r²SCAN+rVV10 run on monoclinic potassium hexabromotellurate in #14 finished: energy to give off solid Br = 0.62 eV per atom, mass that the first step gives off as Br = 46.6 %